Relaxed structures from a DFT study of interstitial F in Bi3SbTe6 (R-3m)

They can include metastable forms and reference structures, such as a clean host or a free molecule. Learned potentials proposed many of the starting structures, and made any amorphous part.

A periodic cell (Bi18FSb6Te36, atomic moments summing to 0.6 μB), relaxed in r2SCAN+rVV10:
61
Lattice="-4.3691 -2.5225 -10.4233 8.7383 5.045 -10.4233 0 -15.1351 0" pbc="T T T"
Bi 4.341 0.018 -18.8
F 3.31 -9.834 -18.477
Sb 4.496 -7.581 -18.439
Te 2.097 -13.87 -17.131
Te 2.226 -6.34 -17.038
Te 4.348 -2.505 -17.04
Te 4.851 -9.785 -16.452
Te 2.117 -8.832 -14.263
Te -0.097 -12.723 -14.228
Te 6.532 -8.802 -14.227
Te 4.304 -5.085 -14.219
Te -0.047 -5.029 -14.235
Te 2.093 -1.217 -14.174
Te 6.592 -1.214 -14.182
Te 4.351 2.48 -14.235
Bi 2.1 -11.384 -12.615
Bi -0.029 -7.567 -12.511
Sb 4.332 -7.51 -12.482
Bi -2.213 -3.777 -12.473
Bi 2.134 -3.764 -12.466
Bi 6.534 -3.808 -12.517
Bi 4.352 -0.018 -12.459
Bi 6.539 3.744 -12.453
Sb -0.036 -15.125 -12.428
Bi -2.211 -11.348 -12.431
Te 6.404 -6.349 -10.635
Te 4.212 -10.156 -10.54
Te 2.176 -6.313 -10.453
Te -2.195 -13.874 -10.382
Te 2.156 -13.87 -10.433
Te -0.033 -10.09 -10.444
Te 8.709 -10.065 -10.408
Te -2.204 -6.277 -10.441
Te 4.375 -2.552 -10.441
Te 8.704 -2.595 -10.39
Te -0.065 -2.49 -10.393
Te 6.54 1.258 -10.418
Bi 6.268 -8.947 -8.667
Bi -0.004 -12.622 -8.415
Bi -2.229 -8.771 -8.445
Bi 2.106 -8.828 -8.385
Bi 4.373 -5.103 -8.4
Sb -0.012 -5.035 -8.423
Bi 2.196 -1.274 -8.428
Bi 6.56 -1.277 -8.378
Sb 4.323 2.483 -8.403
Bi -2.169 -16.338 -8.221
Te 2.221 -11.393 -6.688
Te 4.318 -7.621 -6.674
Te -0.04 -7.478 -6.69
Te -2.112 -3.811 -6.668
Te 2.145 -3.831 -6.702
Te 4.364 0.054 -6.68
Te -2.134 -11.215 -6.611
Te 0.106 -0.005 -6.616
Te 0.016 -10.083 -3.795
Te 2.078 -6.298 -3.75
Te 2.218 -13.836 -3.743
Te -0.024 -2.62 -3.735
Bi 0.056 -12.549 -1.971
Sb -0.013 -5.081 -1.987

A periodic cell (Bi18FSb6Te36, charge -1), relaxed in r2SCAN+rVV10 with forces of up to 0.15 eV/Å left:
61
Lattice="-4.3691 -2.5225 -10.4233 8.7383 5.045 -10.4233 0 -15.1351 0" pbc="T T T"
Sb 4.401 -7.608 -18.84
Bi 4.314 -0.027 -18.835
Te 2.131 -13.854 -17.116
Te 4.395 -10.037 -17.119
Te 2.416 -6.445 -17.05
Te 4.333 -2.546 -17.073
Te 4.376 -12.576 -14.27
Te -0.025 -5.065 -14.291
Te -0.009 -12.696 -14.163
Te 2.234 -8.826 -14.151
Te 6.481 -8.8 -14.166
Te 4.374 -5.11 -14.222
Te 2.136 -1.227 -14.225
Te 6.628 -1.218 -14.215
Bi -2.208 -11.365 -12.457
Bi 2.209 -11.391 -12.455
Bi 0.019 -7.536 -12.466
Bi -2.143 -3.793 -12.463
Bi 2.201 -3.777 -12.523
Bi 6.551 -3.762 -12.511
Bi 4.385 -0.012 -12.511
Bi 6.539 3.767 -12.459
Sb 4.37 -7.552 -12.446
Sb 0.02 -0.01 -12.441
Te 4.376 -2.522 -10.63
Te -2.146 -13.913 -10.453
Te 4.364 -10.043 -10.457
Te -0.005 -10.102 -10.434
Te -2.214 -6.329 -10.445
Te 2.197 -6.265 -10.414
Te 6.525 -6.254 -10.415
Te 0.047 -2.54 -10.409
Te 8.692 -2.522 -10.422
Te 2.214 1.205 -10.415
Te 6.534 1.221 -10.424
Bi 0.029 -12.657 -8.414
Sb 4.355 -12.565 -8.411
Bi -2.235 -8.871 -8.406
Bi 2.17 -8.802 -8.414
Bi 6.538 -8.786 -8.419
Sb -0.068 -5.088 -8.385
Bi -2.161 -1.293 -8.41
Bi 6.434 -1.33 -8.274
Bi 4.346 -4.949 -8.249
Bi 2.266 -1.345 -8.235
F 4.348 -2.528 -7.621
Te -2.198 -11.415 -6.691
Te 2.245 -11.36 -6.693
Te -0.03 -7.551 -6.683
Te -2.179 -3.827 -6.683
Te 4.359 -7.552 -6.645
Te 1.931 -3.937 -6.581
Te 0.011 -0.026 -6.635
Te 4.368 0.27 -6.621
Te 0.033 -10.107 -3.847
Te 2.218 -13.844 -3.729
Te 2.125 -6.301 -3.734
Te -0.014 -2.585 -3.736
Bi -0.016 -12.581 -2.041
Sb 0.006 -5.044 -2.006
Te -0.005 -0.004 -0.013

A periodic cell (Bi18FSb6Te36, charge -1), relaxed in r2SCAN+rVV10:
61
Lattice="-4.3691 -2.5225 -10.4233 8.7383 5.045 -10.4233 0 -15.1351 0" pbc="T T T"
Te 4.35 -12.565 -20.8
Te 4.359 -5.081 -20.817
Bi 4.38 0.022 -18.806
Sb 4.222 -7.663 -18.516
F 2.187 -8.831 -18.07
Te 2.127 -13.901 -17.084
Te 4.383 -2.48 -17.016
Te 4.552 -10.165 -16.938
Te 2.223 -6.128 -16.932
Te 2.206 -8.826 -14.216
Te 6.517 -8.802 -14.192
Te 4.389 -5.104 -14.19
Te -0.014 -5.042 -14.17
Te 6.629 -1.197 -14.159
Te 4.374 2.491 -14.175
Te 0.006 -12.712 -14.121
Te 2.14 -1.243 -14.131
Bi 6.599 -3.819 -12.471
Sb -0.011 -15.138 -12.38
Bi -2.174 -11.357 -12.42
Bi 2.219 -11.321 -12.44
Bi 6.565 -11.343 -12.444
Bi 0.053 -7.569 -12.44
Sb 4.432 -7.543 -12.449
Bi -2.187 -3.767 -12.418
Bi 2.213 -3.796 -12.444
Bi 4.394 -0.029 -12.425
Te 6.541 -6.331 -10.636
Te -2.207 -13.885 -10.399
Te -0.011 -10.108 -10.406
Te 4.396 -10.054 -10.375
Te -2.177 -6.317 -10.392
Te 2.244 -6.316 -10.371
Te 0.044 -2.556 -10.406
Te 4.413 -2.578 -10.372
Te 2.192 1.257 -10.395
Te 6.558 1.296 -10.405
Bi -0.029 -12.675 -8.38
Sb 4.349 -12.596 -8.401
Bi -2.241 -8.846 -8.372
Sb 0.012 -5.086 -8.4
Bi -2.125 -1.293 -8.375
Bi 2.216 -1.278 -8.384
Bi 6.57 -1.211 -8.362
Bi 2.146 -8.862 -8.341
Bi 6.519 -8.748 -8.182
Bi 4.431 -5.126 -8.187
Te 2.222 -11.424 -6.658
Te -0.034 -7.514 -6.654
Te -2.09 -3.823 -6.663
Te 2.139 -3.833 -6.662
Te 4.391 0.081 -6.662
Te -2.244 -11.403 -6.646
Te 0.046 -0.028 -6.597
Te 4.181 -7.683 -6.454
Te 0.044 -10.077 -3.822
Te 2.117 -6.27 -3.695
Te 0.006 -2.592 -3.7
Te 2.289 1.274 -3.736
Bi 0.002 -12.579 -2.053
Sb 0.004 -5.075 -1.95

A periodic cell (Bi18FSb6Te36, charge +1), relaxed in r2SCAN+rVV10 with forces of up to 0.13 eV/Å left:
61
Lattice="-4.3691 -2.5225 -10.4233 8.7383 5.045 -10.4233 0 -15.1351 0" pbc="T T T"
Bi 4.269 0.007 -18.852
Sb 4.337 -7.531 -18.802
Te 2.07 -13.907 -17.114
Te 4.35 -9.979 -17.099
Te 2.232 -6.291 -17.077
Te 4.262 -2.458 -16.994
Te 4.919 2.215 -14.967
Te -0.019 -5.003 -14.252
Te 6.497 -8.781 -14.232
Te 4.353 -5.095 -14.186
Te 6.654 -1.313 -14.158
Te 2.092 -1.204 -14.188
Te 0.044 -12.636 -14.109
Te 2.244 -8.852 -14.135
F 3.824 -12.316 -12.869
Bi 4.464 0.054 -12.678
Bi 6.551 3.673 -12.699
Bi -2.229 -11.337 -12.479
Sb 4.424 -7.597 -12.536
Bi -0.021 -7.514 -12.52
Bi 2.181 -3.736 -12.497
Sb 0.004 -15.095 -12.406
Bi -2.156 -3.754 -12.431
Bi 6.562 -3.804 -12.417
Bi 1.969 -11.225 -12.13
Te 8.623 -10.119 -10.514
Te 4.35 -2.406 -10.51
Te 6.534 1.281 -10.469
Te -2.222 -13.853 -10.426
Te 2.127 -13.873 -10.373
Te 4.378 -10.046 -10.392
Te -2.199 -6.303 -10.442
Te 2.17 -6.274 -10.381
Te 6.551 -6.3 -10.397
Te -0.012 -2.513 -10.409
Te 8.716 -2.491 -10.417
Te -0.158 -10.005 -10.327
Sb 0.212 -5.163 -8.521
Bi -2.249 -16.351 -8.419
Bi -0.029 -12.612 -8.367
Sb 4.312 -12.602 -8.438
Bi 2.219 -8.871 -8.363
Bi 6.513 -8.813 -8.368
Bi 4.431 -5.029 -8.384
Bi 2.123 -1.243 -8.376
Bi 6.501 -1.215 -8.386
Bi -2.299 -8.766 -8.263
Te 2.242 -11.388 -6.652
Te 0.025 -7.493 -6.683
Te 2.145 -3.833 -6.703
Te 4.316 0.093 -6.682
Te -0.067 -15.138 -6.627
Te -2.282 -11.341 -6.623
Te 4.366 -7.527 -6.615
Te -2.179 -3.781 -6.634
Te -0.013 -10.078 -3.825
Te 2.121 -6.268 -3.762
Te 0.101 -2.582 -3.769
Te 2.247 -13.818 -3.743
Bi 0.03 -12.586 -2.063
Sb 0.041 -5.045 -1.973

A periodic cell (Bi36FSb12Te72, charge -1), relaxed in r2SCAN+rVV10:
121
Lattice="-4.3691 -12.6126 10.4233 -13.1074 2.5225 10.4233 -13.1074 -2.5225 -10.4233" pbc="T T T"
Te -13.112 -2.522 -10.412
Te -15.358 -3.815 -6.693
Te -13.096 -2.532 -3.796
Te -15.357 -6.261 -3.699
Te -10.883 -6.278 -3.703
Te -17.479 -2.608 -3.732
Te -8.765 -2.558 -3.716
Bi -15.297 -8.83 -2.021
Sb -8.749 -5.051 -2.018
Sb -17.478 -5.03 -1.963
Bi -13.123 -5.011 -2.003
Bi -19.659 -1.26 -2.036
Bi -15.301 -1.261 -2.036
Bi -10.965 -1.258 -2.009
Bi -6.551 -1.269 -2.047
Te -19.665 -11.346 0.014
Te -15.285 -11.347 0.018
Te -21.85 -7.568 0.009
Te -17.477 -7.559 0.013
Te -13.108 -7.564 0.009
Te -8.73 -7.522 -0.03
Te -10.88 -3.793 -0.029
Te -6.537 -3.77 -0.019
Te -19.64 -3.748 0.032
Te -15.321 -3.748 0.035
Te -21.804 0.01 0.038
Te -13.156 0.003 0.04
Bi -19.668 -13.857 2.042
Bi -15.26 -13.871 2.036
Bi -21.841 -10.091 2.046
Sb -17.468 -10.076 2.026
Bi -13.089 -10.104 2.035
Bi -24.059 -6.312 2.035
Bi -19.648 -6.266 2.034
Bi -15.303 -6.272 2.032
Bi -10.907 -6.29 2.023
Bi -6.558 -6.28 2.023
Bi -26.239 -2.539 2.032
Sb -21.905 -2.549 2.016
Sb -13.053 -2.544 2.013
Bi -8.721 -2.529 2.024
Sb -4.371 -2.512 1.996
Bi -17.477 -2.379 2.191
F -17.478 -0.001 2.939
Te -17.467 -12.539 3.731
Te -24.102 -8.864 3.735
Te -15.348 -8.853 3.725
Te -19.599 -8.843 3.732
Te -10.869 -8.823 3.734
Te -6.606 -8.822 3.728
Te -21.877 -4.995 3.731
Te -13.085 -4.994 3.732
Te -4.373 -4.964 3.727
Te -24.008 -1.305 3.73
Te -10.95 -1.307 3.73
Te -6.495 -1.294 3.73
Te -21.847 -12.605 3.804
Te -13.085 -12.615 3.785
Te -26.227 -5.046 3.798
Te -17.478 -5.016 3.782
Te -8.732 -5.034 3.79
Te -19.925 -1.407 3.8
Te -15.035 -1.409 3.804
Te -21.857 -7.552 6.625
Te -13.113 -7.572 6.64
Te -4.368 -7.568 6.649
Te -17.478 -0.001 6.609
Te -8.762 -0.013 6.633
Te -24.108 -11.31 6.691
Te -19.597 -11.312 6.69
Te -15.368 -11.306 6.72
Te -10.874 -11.293 6.709
Te -6.602 -11.306 6.719
Te -17.487 -7.66 6.715
Te -26.214 -7.644 6.721
Te -8.733 -7.633 6.709
Te -19.72 -3.793 6.698
Te -15.241 -3.78 6.691
Te -10.971 -3.744 6.715
Te -6.489 -3.739 6.721
Te -13.087 -0.059 6.726
Bi -21.854 -10.095 8.385
Sb -17.5 -10.102 8.448
Bi -13.12 -10.078 8.405
Sb -8.741 -10.086 8.431
Bi -4.361 -10.08 8.414
Bi -24.015 -6.335 8.417
Bi -19.686 -6.346 8.41
Bi -15.298 -6.321 8.393
Bi -10.937 -6.308 8.396
Bi -6.542 -6.304 8.404
Bi -17.488 -2.525 8.365
Sb -13.11 -2.531 8.419
Bi -8.72 -2.489 8.423
Bi -15.308 1.246 8.393
Bi -10.885 1.259 8.429
Sb -26.203 -10.098 8.458
Te -21.851 -12.612 10.28
Te -13.106 -12.606 10.428
Te -8.741 -12.606 10.427
Te -15.305 -8.834 10.44
Te -10.925 -8.824 10.437
Te -13.123 -5.058 10.425
Te -17.482 -5.048 10.423
Te -15.312 -1.268 10.417
Te -10.971 -1.29 10.402
Te -24.015 -8.861 10.462
Te -19.686 -8.871 10.465
Sb -13.12 -7.569 12.438
Sb -21.845 -7.503 12.436
Bi -15.329 -11.353 12.452
Bi -10.92 -11.335 12.463
Bi -17.501 -7.592 12.45
Bi -15.292 -3.785 12.46
Bi -23.919 -11.41 12.613
Bi -19.771 -11.413 12.612
Te -17.499 -10.097 14.209
Te -13.125 -10.025 14.152
Te -21.845 -9.791 14.225
Te -15.247 -6.346 14.153
Te -15.221 -8.792 17.152

A periodic cell (Bi36FSb12Te72, charge +1), relaxed in r2SCAN+rVV10:
121
Lattice="-4.3691 -12.6126 10.4233 -13.1074 2.5225 10.4233 -13.1074 -2.5225 -10.4233" pbc="T T T"
Te -15.388 -3.835 -6.726
Te -10.892 -3.81 -6.636
Te -12.524 -2.866 -4.539
Te -15.33 -6.311 -3.814
Te -8.585 -2.611 -3.771
Te -17.426 -2.572 -3.701
F -13.646 -2.075 -2.587
Bi -12.945 -5.053 -2.285
Bi -10.867 -1.376 -2.276
Bi -15.277 -8.873 -2.064
Sb -17.375 -5.088 -2.12
Bi -19.703 -1.262 -2.078
Sb -8.67 -5.091 -1.989
Bi -6.49 -1.256 -2.041
Bi -15.487 -1.148 -1.721
Te -13.1 -7.483 -0.113
Te -10.921 -3.796 -0.093
Te -8.822 -0.061 -0.124
Te -15.278 -11.358 -0.016
Te -17.452 -7.573 -0.032
Te -24.009 -3.795 0
Te -19.646 -3.794 0.045
Te -15.276 -3.815 -0.012
Te -6.546 -3.811 -0.048
Te -26.198 -0.006 -0.002
Te -21.838 -0.011 0.007
Te -4.345 -0.003 -0.013
Sb -21.591 -2.658 1.874
Bi -19.675 -13.869 2.001
Bi -15.31 -13.821 2.03
Bi -21.856 -10.122 2
Sb -17.473 -10.081 1.973
Bi -13.106 -10.061 2.016
Bi -19.591 -6.392 2.043
Bi -24.017 -6.321 2.01
Bi -15.277 -6.298 2.025
Bi -10.895 -6.289 1.985
Bi -6.551 -6.319 2.012
Bi -26.258 -2.561 2.009
Bi -8.74 -2.552 1.975
Sb -13.071 -2.528 1.96
Sb -4.38 -2.527 1.989
Bi -17.359 -2.563 2.056
Te -21.875 -12.644 3.747
Te -17.496 -12.513 3.708
Te -24.082 -8.884 3.709
Te -19.598 -8.924 3.731
Te -15.355 -8.856 3.708
Te -10.86 -8.836 3.701
Te -21.775 -5.016 3.683
Te -13.077 -4.981 3.699
Te -4.375 -4.987 3.703
Te -19.672 -1.343 3.719
Te -15.156 -1.309 3.73
Te -10.959 -1.315 3.696
Te -6.51 -1.31 3.689
Te -13.171 -12.53 3.828
Te -26.204 -5.063 3.775
Te -17.435 -5.078 3.802
Te -8.732 -5.045 3.753
Te -21.835 -7.599 6.617
Te -13.099 -7.573 6.6
Te -4.364 -7.588 6.605
Te -23.867 -3.897 6.646
Te -17.444 -0.01 6.604
Te -8.745 -0.015 6.61
Te -19.611 -11.38 6.745
Te -24.086 -11.332 6.675
Te -15.363 -11.315 6.65
Te -10.85 -11.313 6.668
Te -6.604 -11.331 6.669
Te -26.205 -7.676 6.678
Te -17.465 -7.674 6.68
Te -8.728 -7.645 6.671
Te -19.689 -3.787 6.672
Te -15.201 -3.765 6.676
Te -10.97 -3.764 6.673
Te -6.48 -3.755 6.666
Te -13.085 -0.086 6.686
Bi -13.113 -10.097 8.35
Bi -17.455 -2.537 8.345
Sb -26.211 -10.132 8.412
Bi -21.846 -10.075 8.392
Sb -17.478 -10.126 8.418
Sb -8.733 -10.096 8.387
Bi -4.37 -10.096 8.36
Bi -24.005 -6.389 8.407
Bi -19.644 -6.347 8.375
Bi -15.271 -6.337 8.365
Bi -10.926 -6.337 8.367
Bi -6.527 -6.323 8.365
Sb -13.086 -2.54 8.412
Bi -8.75 -2.539 8.355
Bi -15.282 1.24 8.363
Bi -10.906 1.245 8.392
Te -17.467 -12.605 10.447
Te -24.036 -8.863 10.444
Te -19.659 -8.847 10.417
Te -15.281 -8.84 10.409
Te -10.929 -8.849 10.392
Te -6.544 -8.837 10.399
Te -21.828 -5.061 10.39
Te -17.462 -5.06 10.401
Te -13.094 -5.058 10.414
Te -8.718 -5.057 10.412
Te -15.278 -1.275 10.412
Te -21.982 -12.554 10.534
Bi -10.927 -11.365 12.415
Bi -15.301 -11.347 12.45
Sb -21.84 -7.589 12.443
Bi -17.46 -7.584 12.44
Sb -13.102 -7.581 12.407
Bi -15.272 -3.797 12.444
Bi -19.614 -11.352 12.453
Bi -24.104 -11.311 12.571
Te -13.093 -10.033 14.13
Te -15.221 -6.358 14.139
Te -19.711 -6.35 14.141
Te -17.456 -10.092 14.212
Te -21.847 -10.008 14.177
Te -15.22 -8.816 17.105

A periodic cell (Bi36FSb12Te72, atomic moments summing to 0.6 μB), relaxed in r2SCAN+rVV10:
121
Lattice="-4.3691 -12.6126 10.4233 -13.1074 2.5225 10.4233 -13.1074 -2.5225 -10.4233" pbc="T T T"
Te -15.367 -3.83 -6.714
Te -12.605 -2.811 -4.498
Te -15.34 -6.281 -3.775
Te -17.403 -2.565 -3.66
Te -8.634 -2.593 -3.735
Bi -13.018 -4.95 -2.3
Bi -10.971 -1.386 -2.292
F -13.587 -2.254 -2.176
Bi -15.286 -8.815 -2.05
Bi -19.693 -1.269 -2.052
Sb -8.71 -5.068 -1.968
Sb -17.464 -5.038 -2.004
Bi -6.522 -1.246 -2.004
Bi -15.475 -1.158 -1.663
Te -13.111 -7.475 -0.069
Te -8.818 -0.034 -0.062
Te -15.28 -11.345 -0.005
Te -21.835 -7.571 -0.005
Te -17.458 -7.573 -0.011
Te -24.013 -3.787 -0.007
Te -19.628 -3.802 -0.013
Te -10.932 -3.772 -0.049
Te -6.551 -3.794 -0.015
Te -21.835 0.002 0.007
Te -15.325 -3.821 0.065
Sb -21.747 -2.555 1.945
Bi -19.677 -13.858 2.027
Bi -15.295 -13.819 2.023
Bi -21.85 -10.112 2.027
Sb -17.48 -10.068 1.992
Bi -13.116 -10.027 2.004
Bi -24.028 -6.3 2.023
Bi -19.63 -6.331 2.033
Bi -10.914 -6.261 1.993
Bi -6.562 -6.299 2.036
Bi -26.227 -2.542 2.017
Sb -13.111 -2.513 1.978
Bi -8.76 -2.535 1.993
Sb -4.379 -2.516 2.002
Bi -15.304 -6.288 2.06
Bi -17.438 -2.554 2.065
Te -17.486 -12.513 3.713
Te -24.077 -8.86 3.725
Te -19.602 -8.886 3.732
Te -15.361 -8.862 3.73
Te -6.612 -8.858 3.732
Te -10.875 -8.82 3.712
Te -21.812 -4.976 3.691
Te -13.096 -4.965 3.722
Te -4.371 -4.973 3.721
Te -19.736 -1.31 3.738
Te -15.21 -1.299 3.742
Te -10.977 -1.304 3.72
Te -6.506 -1.298 3.704
Te -21.869 -12.632 3.763
Te -13.18 -12.516 3.831
Te -17.475 -5.059 3.82
Te -26.202 -5.042 3.788
Te -8.74 -5.031 3.774
Te -23.944 -1.298 3.76
Te -21.845 -7.581 6.644
Te -13.109 -7.575 6.627
Te -4.363 -7.571 6.621
Te -17.472 0.003 6.634
Te -8.738 -0.006 6.622
Te -24.076 -11.315 6.696
Te -15.369 -11.302 6.683
Te -10.866 -11.306 6.701
Te -6.606 -11.315 6.694
Te -17.472 -7.661 6.706
Te -26.199 -7.649 6.7
Te -8.73 -7.637 6.69
Te -23.901 -3.851 6.687
Te -19.706 -3.762 6.703
Te -15.216 -3.757 6.696
Te -10.972 -3.755 6.687
Te -6.474 -3.744 6.688
Te -13.091 -0.073 6.698
Te -19.591 -11.389 6.78
Sb -26.208 -10.1 8.42
Bi -21.847 -10.065 8.403
Bi -13.119 -10.094 8.395
Sb -8.737 -10.085 8.412
Bi -4.363 -10.075 8.381
Bi -24.025 -6.348 8.433
Bi -19.659 -6.329 8.395
Bi -15.277 -6.327 8.391
Bi -10.933 -6.322 8.379
Bi -6.53 -6.309 8.382
Bi -17.466 -2.519 8.376
Sb -13.091 -2.532 8.418
Bi -8.734 -2.523 8.38
Bi -15.29 1.25 8.38
Bi -10.902 1.258 8.403
Sb -17.485 -10.108 8.452
Te -30.569 -12.61 10.425
Te -8.719 -12.606 10.426
Te -19.664 -8.827 10.439
Te -15.283 -8.822 10.44
Te -10.927 -8.833 10.413
Te -6.547 -8.827 10.414
Te -21.836 -5.042 10.418
Te -17.468 -5.046 10.424
Te -13.099 -5.046 10.421
Te -15.274 -1.261 10.425
Te -17.47 -12.556 10.503
Te -24.035 -8.845 10.452
Te -21.985 -12.542 10.551
Bi -10.947 -11.364 12.415
Sb -13.099 -7.566 12.428
Bi -19.631 -11.336 12.482
Bi -15.302 -11.332 12.486
Sb -21.858 -7.566 12.457
Bi -17.469 -7.573 12.461
Bi -15.274 -3.778 12.456
Bi -24.119 -11.29 12.587
Te -17.469 -10.074 14.242
Te -21.867 -9.987 14.197
Te -13.082 -10.01 14.157
Te -15.221 -6.338 14.153
Te -15.218 -8.796 17.12

A periodic cell (Bi36FSb12Te72, charge -1), relaxed in r2SCAN+rVV10:
121
Lattice="-4.3691 -12.6126 10.4233 -13.1074 2.5225 10.4233 -13.1074 -2.5225 -10.4233" pbc="T T T"
Te -15.336 -3.831 -6.668
Te -8.733 -2.598 -3.764
Te -13.127 -2.534 -3.824
Te -15.33 -6.264 -3.737
Te -17.447 -2.57 -3.724
Bi -10.924 -1.263 -2.053
Bi -6.562 -1.265 -2.056
Bi -15.309 -8.832 -2.038
Sb -17.482 -5.054 -2.024
Bi -13.092 -5.013 -2.018
Sb -8.738 -5.034 -1.986
Bi -19.679 -1.276 -2.045
Bi -15.252 -1.265 -2.01
Te -17.476 -15.13 0.004
Te -15.293 -11.347 0.013
Te -17.49 -7.579 0.004
Te -13.115 -7.569 0.009
Te -8.744 -7.562 0.014
Te -19.681 -3.79 -0.007
Te -15.338 -3.811 -0.019
Te -10.903 -3.752 0.029
Te -6.586 -3.75 0.035
Te -17.484 -0.003 0.011
Te -13.066 0.008 0.035
Te -4.421 0 0.042
Bi -19.698 -13.875 2.04
Bi -15.289 -13.859 2.049
Bi -21.868 -10.113 2.038
Sb -17.487 -10.094 2.032
Bi -24.036 -6.283 2.037
Bi -19.66 -6.307 2.046
Bi -10.915 -6.27 2.047
Bi -6.565 -6.277 2.045
Bi -26.203 -2.527 2.038
Sb -21.849 -2.514 2.017
Bi -17.499 -2.539 2.048
Sb -13.163 -2.549 2.027
Sb -4.324 -2.546 2.033
Bi -13.105 -10.09 2.061
Bi -15.317 -6.31 2.052
Bi -8.741 -2.393 2.2
F -8.747 0.006 2.878
Te -21.878 -12.625 3.81
Te -17.501 -12.563 3.756
Te -13.122 -12.614 3.829
Te -19.627 -8.872 3.753
Te -15.373 -8.869 3.762
Te -6.619 -8.86 3.75
Te -24.088 -8.832 3.753
Te -10.875 -8.85 3.762
Te -17.501 -5.055 3.825
Te -26.218 -5.039 3.814
Te -21.857 -4.981 3.753
Te -13.144 -5.003 3.763
Te -8.752 -5.023 3.807
Te -4.361 -5.014 3.761
Te -11.185 -1.411 3.831
Te -6.322 -1.407 3.841
Te -23.988 -1.294 3.756
Te -19.738 -1.3 3.759
Te -15.277 -1.308 3.761
Te -21.835 -7.562 6.626
Te -4.368 -7.567 6.616
Te -13.111 -7.538 6.594
Te -17.45 -0.009 6.598
Te -8.732 0.006 6.581
Te -24.066 -11.301 6.69
Te -19.584 -11.312 6.7
Te -15.359 -11.308 6.659
Te -10.853 -11.311 6.662
Te -6.618 -11.303 6.698
Te -26.206 -7.618 6.679
Te -17.468 -7.63 6.696
Te -8.739 -7.648 6.693
Te -15.246 -3.754 6.703
Te -10.976 -3.787 6.681
Te -6.495 -3.773 6.666
Te -23.955 -3.738 6.695
Te -19.712 -3.742 6.695
Te -13.128 -0.032 6.686
Sb -26.219 -10.086 8.409
Bi -21.838 -10.083 8.401
Sb -17.468 -10.099 8.437
Bi -13.117 -10.094 8.365
Sb -8.764 -10.104 8.432
Bi -4.383 -10.081 8.394
Bi -10.951 -6.351 8.401
Bi -24.022 -6.307 8.393
Bi -19.669 -6.31 8.4
Bi -15.276 -6.339 8.408
Bi -6.56 -6.322 8.384
Bi -17.495 -2.491 8.407
Sb -13.12 -2.529 8.392
Bi -8.751 -2.521 8.354
Bi -15.339 1.262 8.404
Bi -10.92 1.252 8.365
Te -13.111 -12.613 10.258
Te -26.219 -12.607 10.426
Te -24.036 -8.826 10.439
Te -19.658 -8.827 10.442
Te -6.567 -8.834 10.437
Te -17.477 -5.041 10.437
Te -13.101 -5.007 10.402
Te -8.747 -5.045 10.421
Te -15.26 -1.269 10.402
Te -10.911 -1.249 10.406
Te -15.278 -8.866 10.462
Te -10.953 -8.871 10.465
Bi -19.63 -11.353 12.47
Bi -24.039 -11.339 12.479
Sb -21.839 -7.557 12.465
Bi -17.461 -7.582 12.471
Sb -13.11 -7.507 12.454
Bi -15.276 -3.769 12.461
Bi -15.179 -11.414 12.63
Bi -11.035 -11.41 12.627
Te -17.463 -10.102 14.232
Te -21.849 -10.035 14.182
Te -15.257 -6.307 14.186
Te -13.116 -9.808 14.267
Te -15.239 -8.769 17.103

A periodic cell (Bi18FSb6Te36, charge -1), relaxed in r2SCAN+rVV10 with forces of up to 0.20 eV/Å left:
61
Lattice="-4.3691 -2.5225 -10.4233 8.7383 5.045 -10.4233 0 -15.1351 0" pbc="T T T"
Sb 4.31 -7.546 -18.871
Bi 4.282 -0.058 -18.714
Te 4.348 -10.024 -17.129
Te 2.214 -6.42 -17.073
Te 2.081 -13.904 -17.011
Te 4.318 -2.579 -16.963
Te 6.552 -1.456 -14.38
Te 4.222 -12.552 -14.342
Te 4.343 -5.188 -14.153
Te 0.029 -5.07 -14.22
Te 2.116 -1.241 -14.166
Te -0.073 -12.678 -14.142
Te 2.193 -8.823 -14.14
Te 6.474 -8.839 -14.15
F 6.629 1.183 -12.884
Bi 4.44 0.046 -12.668
Bi 6.562 3.69 -12.62
Bi 6.544 -3.851 -12.45
Bi -2.145 -3.788 -12.486
Sb 0.009 -15.111 -12.404
Bi -2.262 -11.367 -12.426
Bi 2.145 -11.363 -12.434
Bi -0.036 -7.556 -12.437
Sb 4.339 -7.636 -12.395
Bi 2.207 -3.81 -12.437
Te -2.201 -13.897 -10.424
Te 4.38 -10.176 -10.442
Te -0.054 -10.101 -10.416
Te 6.525 -6.362 -10.422
Te -2.266 -6.309 -10.409
Te 2.152 -6.34 -10.429
Te -0.021 -2.544 -10.426
Te 4.357 -2.511 -10.427
Te 8.656 -2.5 -10.422
Te 2.209 1.229 -10.442
Te 8.701 4.966 -10.436
Te 6.429 1.282 -10.051
Bi 0.001 -12.63 -8.377
Bi 2.177 -8.899 -8.374
Bi 6.521 -8.868 -8.379
Bi -2.261 -8.839 -8.388
Sb -0.09 -5.094 -8.442
Bi 4.348 -5.063 -8.408
Bi -2.228 -1.304 -8.373
Bi 2.137 -1.303 -8.392
Bi 6.476 -1.256 -8.32
Sb 4.368 2.445 -8.314
Te -2.285 -11.407 -6.712
Te -0.008 -7.539 -6.719
Te 2.129 -3.854 -6.704
Te -0.031 -15.14 -6.638
Te 2.105 -11.353 -6.579
Te 4.355 -7.6 -6.649
Te -2.11 -3.824 -6.623
Te 4.28 0.013 -6.589
Te 0.14 -2.49 -3.963
Te -0.045 -10.134 -3.784
Te 2.14 -6.325 -3.802
Te 2.226 -13.837 -3.734
Sb -0.094 -5.015 -2.413
Bi 0 -12.648 -2
